Crystal  System  Method  Remark  Thermochemical threshold energy at 0 K [eV]
dissociative electron ionisation of an isolated PF2Cl molecule giving neutral PFCl, F⁺ and 2 outgoing electrons  -  B2GP-PLYP-D3(BJ)//ωB97X-D3(BJ)  not checked against measurements  22.58
gas-phase dissociative electron attachment e⁻ + Si(NH2)(NMe2) → Si(NH2) + NMe2⁻  -  r2SCAN-D4//ωB97X-D3(BJ)  not checked against measurements  3.07
dissociative electron ionisation of an isolated CF3NF2 molecule giving neutral NF2CF2, F⁺ and 2 outgoing electrons  parent molecule: pentafluoromethylamine  ωB97M-V//ωB97X-D3(BJ)  -  22.85
gas-phase dissociative electron attachment e⁻ + AsH2(OEt) → AsH(OEt) + H⁻  -  CCSD(T)//ωB97X-D3(BJ)  not checked against measurements  2.27
gas-phase dissociative electron attachment e⁻ + TiCl3(NHMe) → TiCl2(NHMe)⁻ + Cl  -  CCSD(T)//ωB97X-D3(BJ)  not checked against measurements; some of this molecule's thresholds have a large triples correction  3.17
gas-phase dissociative ionization e⁻ + ZnMe(SiH3) → Zn(SiH3) + CH3⁺ + 2 e⁻  -  B2GP-PLYP-D3(BJ)//ωB97X-D3(BJ)  not checked against measurements  12.72
the gas-phase ion-pair formation e⁻ + C6H5Cl → C6H4Cl⁺ (SMILES Clc1[c]cccc1) + H⁻ + e⁻  parent molecule: chlorobenzene  r2SCAN-D4//ωB97X-D3(BJ)  not checked against measurements  12.66
gas-phase ion-pair formation e⁻ + Nb(NtBu)F → NbF⁻ + NtBu⁺ (rearranged) + e⁻  -  ωB97M-V//ωB97X-D3(BJ)  not checked against measurements; a ground state's spin is unsure  10.30
the gas-phase dissociative electron attachment e⁻ + CoH(CO)2 → Co(CO)2⁻ + H  -  B2GP-PLYP-D3(BJ)//ωB97X-D3(BJ)  not checked against measurements; a ground state's spin is unsure  1.70
the gas-phase dissociative electron attachment e⁻ + GeCl3(dmp) → GeCl3⁻ + dmp  dmp: 3-dimethylaminopropyl  ωB97M-V//ωB97X-D3(BJ)  not checked against measurements  -0.46
the gas-phase ion-pair formation e⁻ + GeF2(NH2) → GeF2⁻ + NH2⁺ + e⁻  -  B2GP-PLYP-D3(BJ)//ωB97X-D3(BJ)  not checked against measurements  11.72
dissociative electron attachment to gas-phase Si(SH)4 forming SH⁻ and Si(SH)3  -  CCSD(T)//ωB97X-D3(BJ)  not checked against measurements  1.45
gas-phase dissociative ionization e⁻ + AlMe(NH2)2 → AlMe(NH2) + NH2⁺ + 2 e⁻  -  PBE0-D3(BJ)//ωB97X-D3(BJ)  not checked against measurements  15.49
gas-phase dissociative ionization e⁻ + ZrCl4(NMe3) → ZrCl3(NMe3)⁺ + Cl + 2 e⁻  -  PBE0-D3(BJ)//ωB97X-D3(BJ)  not checked against measurements  10.37
the gas-phase dissociative electron attachment e⁻ + SiH(OH)3 → Si(OH)3 + H⁻  -  CCSD(T)//ωB97X-D3(BJ)  not checked against measurements  3.43
the gas-phase dissociative ionization e⁻ + C6F14 → CF3CF2CF2CF2CF2CF2⁺ + F + 2 e⁻  parent molecule: perfluorohexane  r2SCAN-D4//ωB97X-D3(BJ)  -  14.04
gas-phase ion-pair dissociation e⁻ + CH2ClBr → CH2Cl⁺ + Br⁻ + e⁻  -  PBE0-D3(BJ)//ωB97X-D3(BJ)  not checked against measurements  8.27
the gas-phase ion-pair formation e⁻ + MoCl4(OiPr) → MoCl3(OiPr)⁺ + Cl⁻ + e⁻  -  r2SCAN-D4//ωB97X-D3(BJ)  not checked against measurements  6.69
Cl⁻ + F channel of DEA to gaseous ClF  -  CCSD(T)//ωB97X-D3(BJ)  not checked against measurements  -0.99
the gas-phase dissociative ionization e⁻ + NMe2 → NMe + CH3⁺ + 2 e⁻  parent molecule: dimethylaminyl radical  B2GP-PLYP-D3(BJ)//ωB97X-D3(BJ)  not checked against measurements  12.75
gas-phase ion-pair formation e⁻ + Mo(NtBu)2(NMe2)2 → Mo(NtBu)2(NMe2)⁺ + NMe2⁻ + e⁻  -  ωB97M-V//ωB97X-D3(BJ)  not checked against measurements  9.10
dissociative attachment process e + AsHI → I + AsH⁻ in the gas phase  -  CCSD(T)//ωB97X-D3(BJ)  not checked against measurements  0.92
gas-phase ion-pair formation e⁻ + SiPhCl3 → SiCl3⁻ + Ph⁺ + e⁻  -  B2GP-PLYP-D3(BJ)//ωB97X-D3(BJ)  not checked against measurements  9.74
dissociative electron attachment to gas-phase PCl2(NCO) forming NCO⁻ and PCl2  -  r2SCAN-D4//ωB97X-D3(BJ)  not checked against measurements  0.06
gas-phase ion-pair formation e⁻ + α-terpinene → C7H9⁻ (SMILES CC1=CC=[C]CC1) + iPr⁺ + e⁻  parent molecule: 1-isopropyl-4-methyl-1,3-cyclohexadiene  PBE0-D3(BJ)//ωB97X-D3(BJ)  not checked against measurements  10.69
the gas-phase dissociative electron attachment e⁻ + Ag(OH) → Ag + OH⁻  -  PBE0-D3(BJ)//ωB97X-D3(BJ)  not checked against measurements  0.61
dissociative electron ionisation of an isolated SiCl3(OH) molecule giving neutral SiCl2(OH), Cl⁺ and 2 outgoing electrons  -  B2GP-PLYP-D3(BJ)//ωB97X-D3(BJ)  not checked against measurements  17.61
dissociative electron ionisation of an isolated TeF2 molecule giving neutral TeF, F⁺ and 2 outgoing electrons  -  PBE0-D3(BJ)//ωB97X-D3(BJ)  not checked against measurements  20.97
gas-phase dissociative ionization e⁻ + SiF3(OSiMe3) → SiF2(OSiMe3) + F⁺ + 2 e⁻  -  r2SCAN-D4//ωB97X-D3(BJ)  not checked against measurements  24.42
gas-phase dissociative ionization e⁻ + IrCp(C2H4) → IrCp⁺ + C2H4 + 2 e⁻  -  ωB97M-V//ωB97X-D3(BJ)  not checked against measurements  9.23
the gas-phase dissociative electron attachment e⁻ + Ga(CF3)2 → Ga(CF3) + CF3⁻  -  PBE0-D3(BJ)//ωB97X-D3(BJ)  not checked against measurements  -0.38
gas-phase ion-pair dissociation e⁻ + HfCl3(NH3) → HfCl2(NH3)⁺ + Cl⁻ + e⁻  -  r2SCAN-D4//ωB97X-D3(BJ)  not checked against measurements  7.59